Within r2SCAN meta-GGA, the Mössbauer signal from 197Au nuclei in Sr₂Pt₄AuSi₃ [P4̄m2] is found to have a QS(Au) of 0.79 mm/s, an electric field gradient Vzz at Au of 7.46 ×10²¹ V/m² and a quadrupole asymmetry parameter for gold of 0.00. Within r2SCAN meta-GGA, the Mössbauer signal from 197Au nuclei in LaNi₂Au₃ [P6/mmm] is found to have a QS(Au) of -2.62 mm/s, an electric field gradient Vzz at Au of -21.5 ×10²¹ V/m² and a quadrupole asymmetry parameter for gold of 0.97. The Mössbauer signal from 197Au nuclei in Hf₂CuAu [P4mm] was studied in r2SCAN meta-GGA, where its QS(Au) equals -1.47 mm/s, its electric field gradient Vzz at Au equals -13.9 ×10²¹ V/m² and its quadrupole asymmetry parameter for gold equals 0.00. The 193Ir Mössbauer spectrum of TbIrSi [Pnma] was studied in r2SCAN meta-GGA, where its QS(Ir) equals -2.43 mm/s, its electric field gradient Vzz at Ir equals -13.8 ×10²¹ V/m² and its quadrupole asymmetry parameter for iridium equals 0.97. Within r2SCAN meta-GGA, the Mössbauer signal from 197Au nuclei in Au₂AgGa [P4/mmm] is found to have a QS(Au) of -1.02 mm/s, an electric field gradient Vzz at Au of -9.59 ×10²¹ V/m² and a quadrupole asymmetry parameter for gold of 0.16. Within r2SCAN meta-GGA, the 193Ir Mössbauer spectrum of Ba6IrPtAg2 [R3] is found to have a QS(Ir) of -0.23 mm/s, an electric field gradient Vzz at Ir of -1.52 ×10²¹ V/m² and a quadrupole asymmetry parameter for iridium of 0.00. The Mössbauer signal from 197Au nuclei in La₅AuSn₂ [Pbam] was studied in r2SCAN meta-GGA, where its QS(Au) equals -1.56 mm/s, its electric field gradient Vzz at Au equals -14.6 ×10²¹ V/m² and its quadrupole asymmetry parameter for gold equals 0.22. The Mössbauer signal from 197Au nuclei in ordered Ba₀.₅Ca₀.₅Au [P6₃/mmc] was studied in r2SCAN meta-GGA, where its QS(Au) equals 0.64 mm/s, its electric field gradient Vzz at Au equals 5.99 ×10²¹ V/m² and its quadrupole asymmetry parameter for gold equals 0.00. Within r2SCAN meta-GGA, the Mössbauer signal from 197Au nuclei in Rh₂AuZn₃ [P4/mmm] is found to have a QS(Au) of -2.03 mm/s, an electric field gradient Vzz at Au of -19.2 ×10²¹ V/m² and a quadrupole asymmetry parameter for gold of 0.00. The 197Au Mössbauer spectrum of Ta2RhAu [Pmmm] was studied in r2SCAN meta-GGA, where its QS(Au) equals 2.18 mm/s, its electric field gradient Vzz at Au equals 17.9 ×10²¹ V/m² and its quadrupole asymmetry parameter for gold equals 0.97. Within r2SCAN meta-GGA, the Mössbauer signal from 197Au nuclei in CeAu₃Al₇ [R3̄c] is found to have a QS(Au) of -0.81 mm/s and an electric field gradient Vzz at Au of -7.10 ×10²¹ V/m². Within r2SCAN meta-GGA, the 197Au Mössbauer spectrum of LaRhAuGe2 [P4/nmm] is found to have a QS(Au) of -0.78 mm/s, an electric field gradient Vzz at Au of -7.33 ×10²¹ V/m² and a quadrupole asymmetry parameter for gold of 0.00.